{"formula": "elementary step Ru(cyclo[C(CHCH3)CHCHCHCHCH])(CHD)* → Ru(CHD)* + cyclo[C(CHCH3)CHCHCHCHCH]* over Ru(0001)", "case": "chd: 1,3-cyclohexadiene", "xc": "optB88-vdW//rev-vdW-DF2", "remark": "the same calculation in rev-vdW-DF2 missed its lab check; an adsorbate's ring lies on the surface, and has nearly left its metal; the barrier may be too low, as DFT didn't follow the whole path", "reaction barrier measured from the adsorbed reactant [eV]": 0.33}
{"formula": "transfer of one oxygen atom from HCOOH* to the surface, leaving CHOH*, on Mo(110) initially covered with 2.3 Cp rings/nm²", "case": "1.75 nm² cell", "xc": "optB88-vdW//rev-vdW-DF2", "remark": "the same calculation in rev-vdW-DF2 missed its lab check on clean surfaces' barriers; the barrier may be too high, as the path starts above the reactants' lowest state", "reaction barrier measured from the adsorbed reactant [eV]": 0.48}